r²SCAN+rVV10 run on trigonal FrCaBiCl6 (P312, no. 149) finished: Cl quadrupolar coupling constant CQ (absolute value) = 16.0 MHz, max. NQR freq. (Cl) = 8.22 MHz